Computed values

Calculations on the (010) facet of La$_{2}$RhSn$_{4}$ [Amm2, no. 38] (9.2 Å film) with PBEsol yield a surface energy γ of 1.09 J/m².
Calculations on the (110) facet of MgAuSb [F$\bar{4}$3m, no. 216] (11.4 Å film) with PBEsol yield a surface energy γ of 0.72 J/m².
Calculations on the (100) facet of V-phase Sc$_{2}$AlSi$_{2}$ (13.1 Å film) with r2SCAN+rVV10 yield a workfunction of 3.64 eV.
Calculations on Pb substituting for Ge in GeSi$_{4}$C$_{4}$Sn [I$\bar{4}$, no. 82] (1 in 4) with HSE06 yield a computed widest gap in the density of states around E$_{F}$ of 1.377 eV and a computed E$_{LUMO}$ − E$_{HOMO}$ of 1.377 eV.
Calculations on a two-dimensional crystal of TiCl$_{2}$ [Fmm2, no. 42] (1 layer) with HSE06+D3 yield a cleavage energy E$_{cl}$ of 0.24 J/m².
With PBEsol, we obtain for the (101) surface of Hf5Fe4Zn [P4/mmm] (12.2 Å film) a workfunction of 4.08 eV.
With r2SCAN, we obtain for WMoCrC$_{3}$ [P3m1, no. 156] a density of states N(E) averaged over approximately E$_{F}$ ± 0.4 eV of 0.239 states/eV per atom.
With PBEsol, we obtain for the (001) surface of Ba4TeI4 [C2/m] (10.3 Å film) a workfunction of 2.62 eV.
With HSE06, we obtain for Mg$_{2}$RhNiSb$_{2}$ [C2/c, no. 15] a density of states N(E) averaged over approximately E$_{F}$ ± 0.4 eV of 0.372 states/eV per atom.
With PBEsol, we obtain for LiCu2TaSeS3 [Cm] (remark: doubtful) a direction-averaged hole mass m$_{h}$ (harmonic mean) of 0.791 m_0.
Calculations on LiLuS2 [I41/amd] with PET-OMAD-S (machine-learned potential) yield a ΔH$_{f}$ of -1.73 eV per atom.
Calculations on Th$_{5}$Pb$_{3}$ [P6$_{3}$/mcm, no. 193] with HSE03 yield a density of states N(E) averaged over approximately E$_{F}$ ± 0.4 eV of 0.618 states/eV per atom.
With rVV10, we obtain for MnSb$_{2}$S$_{4}$ [P$\bar{1}$, no. 2] (remark: not the ground state) a largest atomic spin magnetic moment of 4.289 μB.
With r2SCAN+SOC, we obtain for a neutral vacant Sb site (5-fold site) in Sr$_{2}$Rh$_{4}$BiSb$_{3}$ [C222, no. 21] (30-atom cell) a density of states N(E) averaged over approximately E$_{F}$ ± 0.4 eV of 0.572 states/eV per atom.
Measurements on undoped Mg2SiO4 (forsterite, olivine, Pnma) find a band gap of 8.8 eV (approximate). With HSE06, we obtain for Ti substituting for Mg (site 1 of 3) in wadsleyite (Mg2SiO4) [Imma] (1 in 8) a computed widest gap in the density of states around E$_{F}$ of 3.928 eV, a computed E$_{LUMO}$ − E$_{HOMO}$ of 2.182 eV, a net spin magnetic moment per cell of 2 μB and a largest atomic spin magnetic moment of 1.406 μB.
Experiment gives Mg2GeO4 (spinel, Fd-3m) an optical gap of 5.1 eV (film, spectroscopic ellipsometry). Calculations on γ-Mg$_{2}$GeO$_{4}$ with DD-r2SCANH yield a computed band-gap energy of 6.93 eV.